{"compound": "(0001) surface of fluorinated α-Al2O3, 15.3 F atoms/nm²", "system": "ligand transfer F* + BI3 → I* + BFI2, which hands I to a top Al atom (originally bonded to 3 O and 3 F), periodic surface cell, 1.37 nm² in area", "method": "r2SCAN+rVV10", "I-Al separation at the saddle point (bond formed in the reaction) [Å]": 2.64, "B-F separation at the saddle point (bond formed in the reaction) [Å]": 1.52, "r(B-I) at the TS, bond broken [Å]": 2.42, "r(F-Al) at the TS, bond broken [Å]": 1.92, "ν_imag of the transition state (lower bound) [cm-1]": 64}